Computed values

Task: estimate the HISS result for a substitutional lead dopant in gray tin (tin) (1-in-32 replacement).
Answer: density of states within about 0.4 eV of the Fermi energy 0.028 states/eV per atom

Task: estimate the HISS result for neutral antisite tungsten on the tantalum sublattice in C5 Ta2 W3 (No. 187) (supercell of 40 atoms).
Answer: density of states within about 0.4 eV of the Fermi energy 0.294 states/eV per atom